Calculations on Hf₁₂O₂₃ (space group P1) with r2SCAN yield a shear modulus G of 113 GPa and a Young's modulus E of 289 GPa.
Calculations on CsAlAs2Se5 (space group P1) with r2SCAN yield a shear modulus G of 5 GPa and a Young's modulus E of 13 GPa.
With r2SCAN, we obtain for alpha-NbO(PO₄) a shear modulus G of 59 GPa and a Young's modulus E of 134 GPa.
With r2SCAN, we obtain for BaCuSb (space group P6₃/mmc) a shear modulus G of 33 GPa and a Young's modulus E of 80 GPa.
With r2SCAN+rVV10, we obtain for Na2MgCl4 (space group Fd-3m) a shear modulus G of 11 GPa and a Young's modulus E of 30 GPa.
With r2SCAN+rVV10, we obtain for BaTa₁₆Re₆As₄ (space group P4/mmm) a shear modulus G of 85 GPa and a Young's modulus E of 217 GPa.
Calculations on Ca₂VN₃ (space group C2/c) with r2SCAN yield a shear modulus G of 55 GPa and a Young's modulus E of 141 GPa.
Calculations on W₇Rh₂Ga (space group P4/mmm) with r2SCAN yield a shear modulus G of 125 GPa and a Young's modulus E of 327 GPa.
Calculations on Na₂CdTe₂ (space group Ibam) with r2SCAN+rVV10 yield a shear modulus G of 9 GPa and a Young's modulus E of 24 GPa.
Calculations on BaTcO₃ (space group Pm3̄m) with r2SCAN yield a shear modulus G of 103 GPa and a Young's modulus E of 259 GPa.
With r2SCAN+rVV10, we obtain for MgZn₂BeTe₄ (space group I4̄) a shear modulus G of 23 GPa and a Young's modulus E of 61 GPa.
With PBEsol, we obtain for KCa₂Au₄ (space group I4/mmm) a shear modulus G of 17 GPa and a Young's modulus E of 46 GPa.
With r2SCAN, we obtain for Be₃Ge₂SiAs₆ (space group Fdd2) a shear modulus G of 60 GPa and a Young's modulus E of 144 GPa.
Calculations on Co₄Ga₃Sn (space group Im3̄m) with r2SCAN+rVV10 yield a shear modulus G of 83 GPa and a Young's modulus E of 216 GPa.
Calculations on Li2MgAl2S5 (space group P21) with r2SCAN yield a shear modulus G of 23 GPa and a Young's modulus E of 61 GPa.
Calculations on HfSiTe (space group P4/nmm) with r2SCAN yield a shear modulus G of 34 GPa and a Young's modulus E of 79 GPa.
Calculations on HfPt6Ag (space group P4/mmm) with r2SCAN yield a shear modulus G of 79 GPa and a Young's modulus E of 213 GPa.
Calculations on PaCo₂Si₂ (space group I4/mmm) with r2SCAN yield a shear modulus G of 105 GPa and a Young's modulus E of 262 GPa.
With r2SCAN, we obtain for TaPd₆Al (space group P6₃/mmc) a shear modulus G of 88 GPa and a Young's modulus E of 231 GPa.
Calculations on MoB2O6 (space group P-1) with r2SCAN yield a shear modulus G of 17 GPa and a Young's modulus E of 42 GPa.
With r2SCAN, we obtain for Cd₄SeS₃ (space group R3̄m) a shear modulus G of 37 GPa and a Young's modulus E of 97 GPa.
With r2SCAN, we obtain for alpha-GeSe a shear modulus G of 16 GPa and a Young's modulus E of 39 GPa.
Calculations on Tc₃Ge₅ (space group Pnna) with r2SCAN yield a shear modulus G of 104 GPa and a Young's modulus E of 263 GPa.
Calculations on Sr₃Zn₂Sn₂ (space group Immm) with r2SCAN yield a shear modulus G of 26 GPa and a Young's modulus E of 63 GPa.